DFT results

MoF₆* → MoF₅* + F* on Mo(110) precovered with 14.3 Zn/nm², in-plane cell area 1.12 nm² by rev-vdW-DF2 (remark: this method missed its lab check on clean surfaces' barriers; DFT didn't follow the whole path; the clean surface's value is doubtful; it binds differently on the clean surface) => transition-state destabilization relative to the clean surface, both energies referenced to the gas (positive = less stable) 1.18 eV
reaction Ru(EtCp)2* → Ru(cyclo[C(CHCH3)CHCHCHCH])(EtCp)* + H* on Ru(0001) precovered with 7.5 NH per nm², in-plane cell area 1.59 nm² by RPBE//rev-vdW-DF2 (remark: it binds differently on the clean surface) => transition-state destabilization relative to the clean surface, both energies referenced to the gas (positive = less stable) 1.15 eV